Simulation summary

Task: estimate the RPBE, Reuss's bound, as under hydrostatic pressure result for δ-Ni₂Si.
Answer: bulk modulus 171 GPa
Measurements on it find a bulk modulus of 147 GPa (Pbnm, third-order Birch-Murnaghan fit to 75 GPa, X-ray diffraction).